Simulation summary

formula & space group & case & method & result \\
\hline
S$_2$TlY & #166 & carriers: both & full matrix elements in PBEsol, on HSE06's bands & μ$_e$ from full e–ph matrix elements 16 cm² V⁻¹ s⁻¹; hole mobility calculated with full matrix elements 88 cm² V⁻¹ s⁻¹ \\
tetraaluminium tricarbide (Al$_4$C$_3$) & #164 & carriers: electrons & full matrix elements in PBEsol, on HSE06's bands & μ$_e$ from full e–ph matrix elements 810 cm² V⁻¹ s⁻¹ \\